DFT results

According to r²SCAN, amorphous Fe58Co30B6Hf6 (remark: a learned potential made the glass) has a mass density ρ$_m$ of 8.594 g/cm^3, a mean number of nearest neighbours of 12.4, a mean bond length of 2.565 angstrom and a formation energy per atom of 0.0349 eV/atom.
According to r²SCAN with HSE06's shift, amorphous Si71P18Li11 oxide (remark: a learned potential made the glass) has a calculated optical band gap (Tauc) of 7.64 eV and a RI at 633 nm of 1.472.
According to r²SCAN+rVV10, amorphous Ge$_{0.21}$As$_{0.09}$Te$_{0.28}$Se$_{0.42}$ (remark: a learned potential made the glass) has a mass density ρ$_m$ of 4.716 g/cm^3, a Young's modulus E of 18.0 GPa, a mean number of nearest neighbours of 2.53, a mean bond length of 2.494 angstrom and a formation energy per atom of -0.0755 eV/atom.
At the r²SCAN level, amorphous hafnium aluminum yttrium scandium oxynitride (Al/(Hf+Al+Y+Sc) = 0.29, Y/(Hf+Al+Y+Sc) = 0.17, Sc/(Hf+Al+Y+Sc) = 0.14, N/(N+O) = 0.37) (remark: a learned potential made the glass) shows a static relative permittivity ε$_r$ of 18.7.
At the r²SCAN with HSE06's shift level, amorphous Ge29Sb23In7Te41 (remark: a learned potential made the glass) shows a RI at 1550 nm of 5.016.
At the r²SCAN+rVV10 level, amorphous Nb$_{0.7}$Ti$_{0.16}$Si$_{0.14}$O$_{2.35}$ (remark: a learned potential made the glass) shows a mass density ρ$_m$ of 3.856 g/cm^3, a Young's modulus E of 70.0 GPa, an average cation coordination number of 5.23, a mean bond length of 1.900 angstrom and a formation energy per atom of -2.91 eV/atom.
At the r²SCAN with HSE06's shift level, amorphous Al$_{0.74}$Y$_{0.18}$Hf$_{0.08}$O$_{1.54}$ (remark: a learned potential made the glass) shows a calculated optical band gap (Tauc) of 5.85 eV and a RI at 633 nm of 1.787.
At the a learned potential level, amorphous Ge$_{0.32}$Se$_{0.68}$ shows a ρ$_{mass}$ of 3.887 g/cm^3, an atomic density (N) of 30.42 atoms/nm³ and a mean number of nearest neighbours per atom of 2.646.
At the r²SCAN level, amorphous Co56B33W11 (remark: a learned potential made the glass) shows a mass density ρ$_m$ of 9.916 g/cm^3, a mean number of nearest neighbours of 11.7, a mean bond length of 2.376 angstrom and a formation energy per atom of 0.00522 eV/atom.
At the r²SCAN with HSE06's shift level, amorphous Y68Ti32 oxide (remark: a learned potential made the glass) shows a calculated optical band gap (Tauc) of 4.57 eV and a RI at 633 nm of 2.107.
At the r²SCAN with HSE06's shift level, amorphous As$_{0.28}$Sb$_{0.05}$Te$_{0.37}$Se$_{0.3}$ (remark: a learned potential made the glass; this method failed a lab check: Tauc gap, between like materials) shows a calculated optical band gap (Tauc) of 0.917 eV.
At the r²SCAN+rVV10 level, amorphous zirconium barium oxynitride (Ba/(Zr+Ba) = 0.25, N/(N+O) = 0.13) (remark: a learned potential made the glass) shows a mass density ρ$_m$ of 5.410 g/cm^3, a Young's modulus E of 94.6 GPa, an average cation coordination number of 6.34, a mean bond length of 2.324 angstrom and a formation energy per atom of -3.28 eV/atom.
According to r²SCAN+rVV10, amorphous silicon yttrium oxynitride (Y/(Si+Y) = 0.11, N/(N+O) = 0.62) (remark: a learned potential made the glass) has a mass density ρ$_m$ of 3.149 g/cm^3, a Young's modulus E of 173 GPa, an average cation coordination number of 4.22, a mean bond length of 1.814 angstrom and a formation energy per atom of -1.81 eV/atom.
According to r²SCAN, amorphous Al43Si31B21P5 oxide (remark: a learned potential made the glass) has a static relative permittivity ε$_r$ of 5.00.
According to r²SCAN+rVV10, amorphous Sn$_{0.65}$In$_{0.35}$O$_{1.82}$ (remark: a learned potential made the glass) has a mass density ρ$_m$ of 6.693 g/cm^3, a Young's modulus E of 120 GPa, an average cation coordination number of 5.84, a mean bond length of 2.099 angstrom and a formation energy per atom of -1.77 eV/atom.
At the r²SCAN with HSE06's shift level, amorphous Al$_{0.65}$Ti$_{0.19}$Hf$_{0.16}$O$_{1.675}$ (remark: a learned potential made the glass) shows a calculated optical band gap (Tauc) of 4.29 eV and a RI at 633 nm of 1.919.
According to r²SCAN with HSE06's shift, amorphous As37Ag5S58 (remark: a learned potential made the glass) has a RI at 1550 nm of 2.654.
At the r²SCAN level, amorphous In$_{0.74}$Hf$_{0.21}$Sn$_{0.05}$O$_{1.63}$ (remark: a learned potential made the glass) shows a static relative permittivity ε$_r$ of 16.6.
At the r²SCAN+rVV10 level, amorphous Ba39Ge38La23 oxide (remark: a learned potential made the glass) shows a mass density ρ$_m$ of 5.348 g/cm^3, a Young's modulus E of 53.5 GPa, an average cation coordination number of 5.94, a mean bond length of 2.437 angstrom and a formation energy per atom of -2.76 eV/atom.
At the r²SCAN level, amorphous Hf$_{0.44}$Sc$_{0.44}$Y$_{0.12}$O$_{1.72}$ (remark: a learned potential made the glass) shows a static relative permittivity ε$_r$ of 19.6.
According to r²SCAN with HSE06's shift, amorphous Al$_{0.52}$Nb$_{0.29}$Hf$_{0.14}$Si$_{0.05}$O$_{1.885}$ (remark: a learned potential made the glass) has a calculated optical band gap (Tauc) of 4.54 eV and a RI at 633 nm of 1.911.
According to a learned potential, amorphous Si$_{0.08}$As$_{0.16}$Te$_{0.593}$Se$_{0.167}$ has a ρ$_{mass}$ of 5.012 g/cm^3, an atomic density (N) of 29.28 atoms/nm³ and a mean number of nearest neighbours per atom of 2.476.
At the a learned potential level, amorphous Al$_{0.61}$Si$_{0.39}$O$_{1.695}$ shows a ρ$_{mass}$ of 2.610 g/cm^3, an atomic density (N) of 77.68 atoms/nm³ and an average cation coordination number of 4.231.
At the r²SCAN level, amorphous Ta$_{0.5}$Ti$_{0.37}$Nb$_{0.13}$O$_{2.315}$ (remark: a learned potential made the glass) shows a static relative permittivity ε$_r$ of 23.4.
At the r²SCAN+rVV10 level, amorphous Al$_{0.68}$Si$_{0.25}$B$_{0.07}$O$_{1.625}$ (remark: a learned potential made the glass) shows a mass density ρ$_m$ of 2.849 g/cm^3, a Young's modulus E of 112 GPa, an average cation coordination number of 4.31, a mean bond length of 1.746 angstrom and a formation energy per atom of -3.07 eV/atom.
According to r²SCAN with HSE06's shift, amorphous Ge$_{0.27}$As$_{0.05}$Te$_{0.68}$ (remark: a learned potential made the glass; this method failed a lab check: Tauc gap, between like materials) has a calculated optical band gap (Tauc) of 0.571 eV.
According to r²SCAN with HSE06's shift, amorphous Hf57Zr43 oxide (remark: a learned potential made the glass) has a calculated optical band gap (Tauc) of 5.18 eV and a RI at 633 nm of 2.161.
According to r²SCAN with HSE06's shift, amorphous Ge32Te52S16 (remark: a learned potential made the glass; this method failed a lab check: Tauc gap, between like materials) has a calculated optical band gap (Tauc) of 0.713 eV.
According to r²SCAN+rVV10, amorphous Al52Zr31Ta17 oxide (remark: a learned potential made the glass) has a mass density ρ$_m$ of 5.071 g/cm^3, a Young's modulus E of 134 GPa, an average cation coordination number of 5.41, a mean bond length of 1.964 angstrom and a formation energy per atom of -3.32 eV/atom.
At the r²SCAN with HSE06's shift level, amorphous Al$_{0.5}$Mg$_{0.4}$Si$_{0.1}$O$_{1.35}$ (remark: a learned potential made the glass) shows a calculated optical band gap (Tauc) of 5.18 eV and a RI at 633 nm of 1.648.
At the r²SCAN with HSE06's shift level, amorphous Sn11In7Se76Te6 (remark: a learned potential made the glass; this method failed a lab check: Tauc gap, between like materials) shows a calculated optical band gap (Tauc) of 1.14 eV.
According to r²SCAN with HSE06's shift, amorphous Si80Sr12Ca8 oxide (remark: a learned potential made the glass) has a calculated optical band gap (Tauc) of 6.64 eV and a RI at 633 nm of 1.543.